First-principles data

* orthorhombic CsTl<sub>2</sub>TaO<sub>4</sub> (Imm2): r2SCAN electrons per atom (filled shells, Cs 5p) 5.9, band centre from the valence band top (filled shells, Cs 5p) -7.21 eV, electrons per atom (filled shells, Tl 6s) 1.8, band centre from the valence band top (filled shells, Tl 6s) -3.02 eV, electrons per atom (filled shells, Tl 6p) 0.7, band centre from the valence band top (filled shells, Tl 6p) -2.11 eV
* tetragonal ScRuIr<sub>2</sub>B (P4/mmm): r2SCAN electrons per atom (filled shells, Sc 3d) 1.7, band centre from the Fermi level (filled shells, Sc 3d) -2.50 eV, electrons per atom (filled shells, Ru 4d) 7.3, band centre from the Fermi level (filled shells, Ru 4d) -2.42 eV, electrons per atom (filled shells, Ir 5d) 7.9, band centre from the Fermi level (filled shells, Ir 5d) -3.35 eV
* tetragonal Rb<sub>4</sub>NpPu<sub>3</sub>O<sub>12</sub> (I4/mmm): r2SCAN+U electrons per atom (filled shells, Pu 6d) 1.5, band centre from the valence band top (filled shells, Pu 6d) -3.03 eV, electrons per atom (filled shells, Pu 5f) 4.7, band centre from the valence band top (filled shells, Pu 5f) -1.55 eV, electrons per atom (filled shells, O 2p) 4.7, band centre from the valence band top (filled shells, O 2p) -2.13 eV
* orthorhombic Y<sub>2</sub>NiGe<sub>3</sub> (Pmm2): r2SCAN electrons per atom (filled shells, Y 4d) 2.1, band centre from the Fermi level (filled shells, Y 4d) -2.64 eV, electrons per atom (filled shells, Ni 3d) 8.9, band centre from the Fermi level (filled shells, Ni 3d) -2.03 eV, electrons per atom (filled shells, Ge 4s) 1.3, band centre from the Fermi level (filled shells, Ge 4s) -9.35 eV
* cubic HfFe<sub>4</sub>Ag (F-43m): r2SCAN electrons per atom (filled shells, Hf 5d) 3.3, band centre from the Fermi level (filled shells, Hf 5d) -2.41 eV, electrons per atom (filled shells, Fe 3d) 6.8, band centre from the Fermi level (filled shells, Fe 3d) -2.48 eV, electrons per atom (filled shells, Ag 4d) 9.7, band centre from the Fermi level (filled shells, Ag 4d) -5.33 eV
* C13H9NOS (P21): r2SCAN+rVV10 electrons per atom (filled shells, C 2p) 2.7, band centre from the valence band top (filled shells, C 2p) -4.98 eV, electrons per atom (filled shells, H 1s) 0.7, band centre from the valence band top (filled shells, H 1s) -5.59 eV, electrons per atom (filled shells, O 2p) 4.6, band centre from the valence band top (filled shells, O 2p) -3.01 eV
* C24H24I6N12O2 (P-1): r2SCAN+rVV10 electrons per atom (filled shells, N 2p) 3.4, band centre from the valence band top (filled shells, N 2p) -4.48 eV, electrons per atom (filled shells, I 5p) 5.2, band centre from the valence band top (filled shells, I 5p) -1.16 eV
* monoclinic KLiPuBr<sub>5</sub> (C2/c): r2SCAN+U electrons per atom (filled shells, K 3p) 6.0, band centre from the valence band top (filled shells, K 3p) -12.77 eV, electrons per atom (filled shells, Pu 6d) 1.8, electrons per atom (filled shells, Pu 5f) 5.2, band centre from the valence band top (filled shells, Pu 5f) -0.58 eV, electrons per atom (filled shells, Br 4p) 5.5
* monoclinic Zn<sub>2</sub>(O<sub>2</sub>)F<sub>4</sub> (C2/m): r2SCAN+rVV10 electrons per atom (filled shells, Zn 3d) 10, band centre from the valence band top (filled shells, Zn 3d) -4.55 eV, electrons per atom (filled shells, O 2p) 3.7, band centre from the valence band top (filled shells, O 2p) -4.48 eV, electrons per atom (filled shells, F 2p) 5.8, band centre from the valence band top (filled shells, F 2p) -4.27 eV
* tetragonal Ca<sub>2</sub>MgCu<sub>3</sub>Sn<sub>4</sub> (P-4m2): r2SCAN electrons per atom (filled shells, Cu 3d) 9.8, band centre from the Fermi level (filled shells, Cu 3d) -3.10 eV, electrons per atom (filled shells, Sn 5s) 1.6, band centre from the Fermi level (filled shells, Sn 5s) -7.39 eV, electrons per atom (filled shells, Sn 5p) 3.5, band centre from the Fermi level (filled shells, Sn 5p) -2.53 eV
* CdTe (Pmmn): r2SCAN+rVV10 electrons per atom (filled shells, Cd 4d) 10, band centre from the valence band top (filled shells, Cd 4d) -8.46 eV, electrons per atom (filled shells, Te 5s) 1.9, band centre from the valence band top (filled shells, Te 5s) -10.73 eV, electrons per atom (filled shells, Te 5p) 5.0, band centre from the valence band top (filled shells, Te 5p) -1.99 eV
* tetragonal Co<sub>3</sub>CrN<sub>4</sub> (I-42m): r2SCAN electrons per atom (filled shells, Co 3d) 7.4, band centre from the Fermi level (filled shells, Co 3d) -2.73 eV, electrons per atom (filled shells, Cr 3d) 4.4, band centre from the Fermi level (filled shells, Cr 3d) -3.31 eV, electrons per atom (filled shells, N 2p) 4.2, band centre from the Fermi level (filled shells, N 2p) -5.22 eV
* monoclinic KCd<sub>3</sub>Cl<sub>7</sub>·4H<sub>2</sub>O (P2<sub>1</sub>/m): r2SCAN+rVV10 electrons per atom (filled shells, K 3p) 6.0, band centre from the valence band top (filled shells, K 3p) -10.98 eV, electrons per atom (filled shells, Cd 4d) 10, band centre from the valence band top (filled shells, Cd 4d) -6.41 eV, electrons per atom (filled shells, O 2p) 5.0, band centre from the valence band top (filled shells, O 2p) -3.94 eV
* cubic NaInCr<sub>4</sub>S<sub>8</sub> (F-43m): r2SCAN electrons per atom (filled shells, In 5s) 1.0, band centre from the valence band top (filled shells, In 5s) -6.55 eV, electrons per atom (filled shells, In 5p) 1.5, electrons per atom (filled shells, Cr 3d) 4.7, band centre from the valence band top (filled shells, Cr 3d) -1.82 eV, electrons per atom (filled shells, S 3p) 4.7
* orthorhombic SrLaGaO<sub>4</sub> (strontium lanthanum gallate) (Cmcm): r2SCAN electrons per atom (filled shells, La 5d) 1.2, band centre from the valence band top (filled shells, La 5d) -1.94 eV, electrons per atom (filled shells, La 4f) 0.2, band centre from the valence band top (filled shells, La 4f) -1.18 eV, electrons per atom (filled shells, Ga 4s) 0.5, band centre from the valence band top (filled shells, Ga 4s) -5.77 eV
* LuAlO3 (Cmcm): r2SCAN electrons per atom (filled shells, Lu 5d) 1.1, band centre from the valence band top (filled shells, Lu 5d) -3.07 eV, electrons per atom (filled shells, Lu 4f) 14, band centre from the valence band top (filled shells, Lu 4f) -2.04 eV, electrons per atom (filled shells, Al 3p) 0.7, band centre from the valence band top (filled shells, Al 3p) -3.70 eV
* tetragonal PtAuSn<sub>4</sub> (P4/mmm): r2SCAN electrons per atom (filled shells, Pt 5d) 9.0, band centre from the Fermi level (filled shells, Pt 5d) -3.99 eV, electrons per atom (filled shells, Au 5d) 9.6, band centre from the Fermi level (filled shells, Au 5d) -5.53 eV, electrons per atom (filled shells, Sn 5s) 1.6, band centre from the Fermi level (filled shells, Sn 5s) -7.34 eV
* Sc2Pd3In2 (R-3m): r2SCAN electrons per atom (filled shells, Sc 3d) 1.7, band centre from the Fermi level (filled shells, Sc 3d) -2.61 eV, electrons per atom (filled shells, Pd 4d) 9.3, band centre from the Fermi level (filled shells, Pd 4d) -3.78 eV, electrons per atom (filled shells, In 5s) 1.1, band centre from the Fermi level (filled shells, In 5s) -6.26 eV
* InCrO4F (C2/m): r2SCAN electrons per atom (filled shells, O 2p) 4.7, band centre from the valence band top (filled shells, O 2p) -1.99 eV, electrons per atom (filled shells, F 2p) 5.5, band centre from the valence band top (filled shells, F 2p) -2.46 eV
* hexagonal Hf<sub>3</sub>Zr<sub>3</sub>CrBi<sub>2</sub> (P-62m): r2SCAN electrons per atom (filled shells, Hf 5d) 3.1, band centre from the Fermi level (filled shells, Hf 5d) -1.70 eV, electrons per atom (filled shells, Zr 4d) 3.1, band centre from the Fermi level (filled shells, Zr 4d) -1.73 eV, electrons per atom (filled shells, Cr 3d) 5.0, band centre from the Fermi level (filled shells, Cr 3d) -1.98 eV
* cubic HfMn<sub>4</sub>In (F-43m): r2SCAN electrons per atom (filled shells, Hf 5d) 3.2, band centre from the Fermi level (filled shells, Hf 5d) -2.16 eV, electrons per atom (filled shells, Mn 3d) 5.7, band centre from the Fermi level (filled shells, Mn 3d) -2.69 eV, electrons per atom (filled shells, In 5s) 1.2, band centre from the Fermi level (filled shells, In 5s) -6.71 eV
* hexagonal Th<sub>6</sub>RuTe<sub>2</sub> (P-62m): r2SCAN+rVV10 electrons per atom (filled shells, Te 5s) 1.5, band centre from the Fermi level (filled shells, Te 5s) -12.47 eV, electrons per atom (filled shells, Te 5p) 4.0, band centre from the Fermi level (filled shells, Te 5p) -4.47 eV
* Cs6MnTe4 (P63mc): r2SCAN+rVV10 electrons per atom (filled shells, Cs 5p) 6.0, band centre from the valence band top (filled shells, Cs 5p) -8.82 eV, electrons per atom (filled shells, Mn 3d) 5.4, band centre from the valence band top (filled shells, Mn 3d) -2.63 eV, electrons per atom (filled shells, Te 5s) 1.8, band centre from the valence band top (filled shells, Te 5s) -9.56 eV
* AgCO2N6 (P2/c): r2SCAN electrons per atom (filled shells, Ag 4d) 9.9, band centre from the valence band top (filled shells, Ag 4d) -1.76 eV, electrons per atom (filled shells, C 2p) 1.9, band centre from the valence band top (filled shells, C 2p) -6.73 eV, electrons per atom (filled shells, O 2p) 4.5, band centre from the valence band top (filled shells, O 2p) -3.83 eV
* FeAl5 (I4/mcm): r2SCAN electrons per atom (filled shells, Fe 3d) 7.1, band centre from the Fermi level (filled shells, Fe 3d) -1.79 eV, electrons per atom (filled shells, Al 3p) 2.1, band centre from the Fermi level (filled shells, Al 3p) -3.73 eV
* tetragonal SrCa<sub>2</sub>Ag<sub>3</sub> (P4/mmm): r2SCAN electrons per atom (filled shells, Ag 4d) 9.9, band centre from the Fermi level (filled shells, Ag 4d) -5.02 eV
* orthorhombic CuInTiS<sub>4</sub> (Imma): r2SCAN electrons per atom (filled shells, Cu 3d) 9.7, band centre from the Fermi level (filled shells, Cu 3d) -1.90 eV, electrons per atom (filled shells, In 5s) 0.9, band centre from the Fermi level (filled shells, In 5s) -6.93 eV, electrons per atom (filled shells, In 5p) 1.6, electrons per atom (filled shells, Ti 3d) 2.5
* BaBi2O5 (Cmcm): r2SCAN electrons per atom (filled shells, Ba 5p) 5.9, band centre from the Fermi level (filled shells, Ba 5p) -11.77 eV, electrons per atom (filled shells, Bi 6s) 1.4, band centre from the Fermi level (filled shells, Bi 6s) -9.06 eV, electrons per atom (filled shells, Bi 6p) 1.2, band centre from the Fermi level (filled shells, Bi 6p) -4.63 eV
* monoclinic Ba<sub>5</sub>Bi<sub>5</sub>Sb<sub>2</sub> (C2/m): r2SCAN+rVV10 electrons per atom (filled shells, Sb 5s) 1.9, band centre from the Fermi level (filled shells, Sb 5s) -8.96 eV, electrons per atom (filled shells, Sb 5p) 3.9, band centre from the Fermi level (filled shells, Sb 5p) -2.42 eV
* triclinic C<sub>18</sub>H<sub>20</sub>Ag<sub>2</sub>N<sub>8</sub> (P-1): r2SCAN+rVV10 electrons per atom (filled shells, Ag 4d) 9.7, band centre from the valence band top (filled shells, Ag 4d) -2.59 eV, electrons per atom (filled shells, C 2p) 2.7, band centre from the valence band top (filled shells, C 2p) -4.63 eV, electrons per atom (filled shells, N 2p) 3.6, band centre from the valence band top (filled shells, N 2p) -3.87 eV
* rhombohedral Cs<sub>2</sub>ScV<sub>3</sub>F<sub>12</sub> (R-3m): r2SCAN+U electrons per atom (filled shells, Cs 5p) 6.0, band centre from the Fermi level (filled shells, Cs 5p) -9.70 eV, electrons per atom (filled shells, Sc 3d) 1.0, band centre from the Fermi level (filled shells, Sc 3d) -7.49 eV, electrons per atom (filled shells, V 3d) 3.2, band centre from the Fermi level (filled shells, V 3d) -1.88 eV
* monoclinic Ba<sub>3</sub>La<sub>2</sub>YTe<sub>6</sub> (C2/m): r2SCAN+rVV10 electrons per atom (filled shells, Te 5s) 1.7, band centre from the Fermi level (filled shells, Te 5s) -12.02 eV, electrons per atom (filled shells, Te 5p) 4.9, band centre from the Fermi level (filled shells, Te 5p) -3.75 eV